First-principles data

## Mg4InGa3Sb4Se4 (Pm)
r2SCAN+rVV10 results
bulk modulus K: 50 GPa